First-principles data

- Rh [Fm-3m], Zr substituting for Rh, 1 in 27: HSE06 average DOS within approximately ±0.4 eV of the Fermi level 0.913 states/eV per atom
- Ti$_{4}$Cu$_{3}$O$_{12}$ [Im-3]: LDA average DOS within approximately ±0.4 eV of the Fermi level 0.298 states/eV per atom
- LaZn$_{4}$ [Cmcm], neutral Zn vacancy defect (VZn) (site 3 of 3), 30-atom cell: PBEsol average DOS within approximately ±0.4 eV of the Fermi level 0.650 states/eV per atom
- La$_{2}$Ni$_{4}$InGa$_{3}$ [P-4m2], neutral Ga-on-La antisite defect (GaLa), 30-atom cell: HSE06 average DOS within approximately ±0.4 eV of the Fermi level 0.513 states/eV per atom
- ZrCoZnIn [F-43m], neutral In vacancy defect (VIn), 32-atom cell: r²SCAN+rVV10 average DOS within approximately ±0.4 eV of the Fermi level 0.760 states/eV per atom
- NpB$_{2}$C [R-3m], neutral C vacancy defect (VC), 24-atom cell: PBEsol average DOS within approximately ±0.4 eV of the Fermi level 1.258 states/eV per atom, electron spin polarization in an energy window around E$_{F}$ 70.78 %, total spin magnetic moment of the cell 18.24 Bohr magnetons, maximum local spin moment 2.756 Bohr magnetons
- Ta7PbW8 [C2/m], far pair: HSE06 average DOS within approximately ±0.4 eV of the Fermi level 0.530 states/eV per atom
- La$_{4}$SiAs$_{2}$Se [P2/m], Bi incorporated on the Si sublattice (BiSi), 1 in 4: PBEsol (remark: doubtful: the average over energy may be far from the value at the Fermi level itself, and can even change the other way) average DOS within approximately ±0.4 eV of the Fermi level 0.286 states/eV per atom
- HfTi4Se5Te5 [P3m1], neutral Ti vacancy (site 2 of 4), 45-atom cell: HSE06+D3(BJ) average DOS within approximately ±0.4 eV of the Fermi level 0.289 states/eV per atom
- CuAg [Pmma]: M11-L average DOS within approximately ±0.4 eV of the Fermi level 0.276 states/eV per atom
- YPt4Ga2Al [R-3m], Si substituting for Al, 1 in 4: PBEsol average DOS within approximately ±0.4 eV of the Fermi level 0.298 states/eV per atom
- SbAs3 [Fdd2]: HLE17 average DOS within approximately ±0.4 eV of the Fermi level 0.105 states/eV per atom
- Zr2WMoS8 [Pmm2]: r²SCAN+D3(BJ) average DOS within approximately ±0.4 eV of the Fermi level 0.510 states/eV per atom
- TiNb$_{2}$TaC$_{4}$ [P4/mmm], W incorporated on the Ti sublattice (WTi), 12.5% W: PBEsol average DOS within approximately ±0.4 eV of the Fermi level 0.336 states/eV per atom
- La$_{3}$Tl$_{4}$Sn$_{2}$ [C2/m]: optB88-vdW average DOS within approximately ±0.4 eV of the Fermi level 0.362 states/eV per atom
- Ca$_{2}$Pt$_{2}$Ge [Fdd2], neutral Ge vacancy defect (VGe), 30-atom cell: HSE06 average DOS within approximately ±0.4 eV of the Fermi level 0.288 states/eV per atom